Simulation summary

Crystal  Case  Method  Remark  Result
a free-standing (001) film of 8 cation layers cut from polar orthorhombic (Pca21) ZrO2  polar axis c, with 2 H2O taken up on each face and 1 × (H⁺ taken off on the positive face and H⁺ added on the negative face) per 27 Å² cell  r2SCAN+rVV10  not checked against measurements  mean bond length of O bound to 3 cations (at the polarization's negative face) 2.11 Å; mean Bader charge of O bound to 3 cations (at the polarization's negative face) -1.32 e; mean bond length of O bound to 4 cations (at the polarization's negative face) 2.20 Å; mean Bader charge of O bound to 4 cations (at the polarization's negative face) -1.35 e; mean bond length of OH bound to 1 cation (at the polarization's negative face) 2.16 Å; mean Bader charge of OH bound to 1 cation (at the polarization's negative face) -0.70 e
gas-phase dissociative ionization e⁻ + In(iPr)3 → In(iPr)2⁺ + iPr + 2 e⁻  -  B2GP-PLYP-D3(BJ)//ωB97X-D3(BJ)  not checked against measurements  thermochemical threshold energy at 0 K 7.69 eV